First-principles data

EuRe₄B₄ (No. 94) was studied in DFT (PBE), where its density equals 13.26 g/cm³, its energy above competing phases equals 10 meV/atom, its cohesive energy equals 6.78 eV/atom and its states at Fermi level equals 0.62 per eV per atom.
Within r²SCAN+rVV10, MgZr (No. 194) is found to have a density of 4.29 g/cm³, a cohesive energy of 3.81 eV/atom and a states at Fermi level of 0.514 per eV per atom.
Pd₆Ge₂P (No. 189) was studied in r2SCAN meta-GGA, where its density equals 10.24 g/cm³, its energy above competing phases equals -5 meV/atom, its cohesive energy equals 4.49 eV/atom and its states at Fermi level equals 0.17 per eV per atom.
Within r²SCAN+U+rVV10, Co3Te2O10 (C2/m) is found to have a density of 6.62 g/cm³.
RhIrIn2 (P4/mmm) was studied in r2SCAN meta-GGA, where its density equals 13.13 g/cm³, its energy above competing phases equals 16 meV/atom, its cohesive energy equals 4.68 eV/atom and its states at Fermi level equals 0.30 per eV per atom.
Ni₂TaTe₂S (No. 11) was studied in r²SCAN+rVV10, where its density equals 7.67 g/cm³, its energy above competing phases equals 50 meV/atom, its cohesive energy equals 4.88 eV/atom and its states at Fermi level equals 0.51 per eV per atom.
Re₂N (No. 194) was studied in r2SCAN meta-GGA, where its density equals 18.74 g/cm³, its energy above competing phases equals 46 meV/atom and its states at Fermi level equals 0.34 per eV per atom.
Zn2In2S5 (R3m) was studied in r²SCAN+rVV10, where its density equals 4.42 g/cm³, its energy above competing phases equals 80 meV/atom and its cohesive energy equals 3.46 eV/atom.
Within r²SCAN+rVV10, Li3La3As4 (I-43d) is found to have a density of 5.71 g/cm³ and a cohesive energy of 4.16 eV/atom.
CaO2 (P63/mmc) was studied in r2SCAN meta-GGA, where its density equals 2.81 g/cm³ and its cohesive energy equals 4.60 eV/atom. In experiments on CaO2 (I4/mmm), the density is 3.23 g/cm³.
Cu₂Mn₃O₈ (No. 12) was studied in r²SCAN+U, where its density equals 5.33 g/cm³ and its energy above competing phases equals 9 meV/atom. As measured, it has a density of 5.23 g/cm³ (monoclinic, single crystal, directly measured density, not X-ray).
TiTaC₂ (No. 141) was studied in r2SCAN meta-GGA, where its density equals 9.86 g/cm³, its energy above competing phases equals -3 meV/atom, its cohesive energy equals 7.87 eV/atom and its states at Fermi level equals 0.27 per eV per atom.
Within r²SCAN+rVV10, CsAlGe₃O₈ (No. 2) is found to have a density of 5.02 g/cm³, an energy above competing phases of 25 meV/atom and a cohesive energy of 5.25 eV/atom.
Within r2SCAN meta-GGA, Ba2CuSbO6 (P4/mmm) is found to have a density of 6.98 g/cm³, a cohesive energy of 4.75 eV/atom and a states at Fermi level of 0.303 per eV per atom.
Li₂Fe₃O₅ (No. 2) was studied in r2SCAN meta-GGA, where its density equals 4.77 g/cm³, its cohesive energy equals 4.92 eV/atom and its states at Fermi level equals 0.06 per eV per atom.
U₄CN₃ (No. 221) was studied in r2SCAN meta-GGA, where its density equals 13.91 g/cm³, its energy above competing phases equals -7 meV/atom, its cohesive energy equals 6.69 eV/atom and its states at Fermi level equals 0.34 per eV per atom.
LiNdO₂ (No. 119) was studied in r2SCAN meta-GGA, where its density equals 6.12 g/cm³.
Fe3As (Pm-3m) was studied in DFT (PBE), where its density equals 7.98 g/cm³, its energy above competing phases equals 122 meV/atom, its cohesive energy equals 4.41 eV/atom and its states at Fermi level equals 0.82 per eV per atom.
Within DFT (PBE), K3Au3Bi2 (R-3m) is found to have a density of 7.16 g/cm³ and a cohesive energy of 2.48 eV/atom.
KAg4Cl5 (I-4) was studied in r2SCAN meta-GGA, where its density equals 3.94 g/cm³, its energy above competing phases equals 52 meV/atom and its cohesive energy equals 2.79 eV/atom.
Within r²SCAN+rVV10, CsH (No. 191) is found to have a density of 3.42 g/cm³, an energy above competing phases of 169 meV/atom and a cohesive energy of 1.69 eV/atom. Experiment gives CsH (Fm-3m) a density of 3410 kg/m³ (298 K) and a cohesive energy of 1.79 eV per atom (298 K).
Within r2SCAN meta-GGA, Sc₂Cu₂In (No. 127) is found to have a density of 6.16 g/cm³, an energy above competing phases of -50 meV/atom, a cohesive energy of 4.07 eV/atom and a states at Fermi level of 0.69 per eV per atom.
Within r²SCAN+rVV10, inverse spinel CuFe2O4 (Imma) is found to have a density of 5.48 g/cm³, an energy above competing phases of 28 meV/atom and a cohesive energy of 5.06 eV/atom. As measured, CuFe2O4 (phase not stated) has a density of 5.35 g/cm³ (X-ray density).
LaMoO₃ (No. 62) was studied in r²SCAN+U, where its density equals 6.98 g/cm³ and its energy above competing phases equals -73 meV/atom.
Within r2SCAN meta-GGA, NaTmYb₂O₄ (No. 65) is found to have a density of 9.35 g/cm³, an energy above competing phases of 53 meV/atom and a states at Fermi level of 0.21 per eV per atom.
Within r2SCAN meta-GGA, RhPdBi₄ (No. 123) is found to have a density of 11.62 g/cm³, an energy above competing phases of 75 meV/atom, a cohesive energy of 3.25 eV/atom and a states at Fermi level of 0.26 per eV per atom.
Within r²SCAN+U+rVV10, NiCl₃ (No. 2) is found to have a density of 3.28 g/cm³ and an energy above competing phases of 146 meV/atom.
Within r²SCAN+U, Rb₂NiPdF₆ (No. 139) is found to have a density of 4.85 g/cm³ and an energy above competing phases of 58 meV/atom.
Within r2SCAN meta-GGA, LiNiBe₅ (No. 187) is found to have a density of 3.01 g/cm³, a cohesive energy of 3.69 eV/atom and a states at Fermi level of 0.206 per eV per atom.
CrO(OH) (No. 19) was studied in r²SCAN+U+rVV10, where its density equals 4.58 g/cm³. Experiment gives CrO(OH) (bracewellite, Pnma) a density of 4.286 g/cm³ (calculated from X-ray cell).
Within DFT (PBE), LiTlI₄ (No. 5) is found to have a density of 2.95 g/cm³, an energy above competing phases of 48 meV/atom and a cohesive energy of 2.07 eV/atom.
RbNaV2O6 (C2/c) was studied in r²SCAN+rVV10, where its density equals 3.35 g/cm³, its energy above competing phases equals -4 meV/atom and its cohesive energy equals 5.44 eV/atom.